Calculated properties

formula	space group	system	theory	net unpaired spin inside the atomic Voronoi polyhedron [electrons]
diamond cubic Si	#227	Vac_Si–F_i center, charge -1, spin 1, about C3v symmetry, nucleus: Si with 4 Si at 2.35 to 2.36 Å, 3.89 Å from the atom with the most spin, mean of 3 alike	r²SCAN on HSE06 geometries	0.027